Simulation summary

| Compound | Space group | Functional | Result |
|---|---|---|---|
| B2InNiO6 | P-1, #2 | r²SCAN+U | elastic tensor component C45 -0.2 GPa; elastic tensor component C46 -6.2 GPa; elastic tensor component C56 -21.8 GPa |
| AuBiS2 | P1, #1 | r²SCAN | r2SCAN band gap without spin-orbit coupling 1.03 eV |